Task: estimate the transition-state theory on optB88-vdW//r2SCAN+rVV10 result for the reaction Ru(tmm)(CO)3 → Ru(tmm)(CO)2* + CO* (Ru(tmm)(CO)3 = tricarbonyl(trimethylenemethane)ruthenium) at a full inhibitor layer of (dimethylamino)trimethylsilane (bound by SiMe3(NMe2) → SiC3H9* + C2H6N*; 1.3 per nm²) on bare TiSi2 (C54) (001) (1.57 nm² cell, gas at 10 Pa) (remark: not checked against measurements; from a constrained structure, not a true saddle; the inhibitors move aside, over an unknown barrier; the product can fall back, so it assumes a further step that takes 1 s; the slab has a lower form; with estimated vibrations).
Answer: log10 of the net rate per site in s⁻¹, ignoring competing reactions (150 °C) -3.7, log10 of the net rate per site in s⁻¹, ignoring competing reactions (250 °C) -5.9 and log10 of the net rate per site in s⁻¹, ignoring competing reactions (350 °C) -7.4

Q: What does detailed balance with unit sticking on rev-vdW-DF2 give for SiI(CH3)3 on Mo(110) (remark: this method missed its lab check on binding energies)?
A: The log10 of the desorption rate constant in s⁻¹ (200 °C) is 4.7, the log10 of the desorption rate constant in s⁻¹ (300 °C) is 6.6 and the log10 of the desorption rate constant in s⁻¹ (400 °C) is 7.9.